First-principles data

formula & symmetry & functional & result & lab value \\
\hline
MgMn2O4 & Imma & r²SCAN+U & net magnetization 0.00 μB per atom & MgMn2O4 (phase not stated): saturation moment per atom 0.029 μB (4.2 K, approximate) \\
HfWO4 & Cmmm, #65 & r²SCAN+U & mean atomic volume 12.2 Å³ per atom & - \\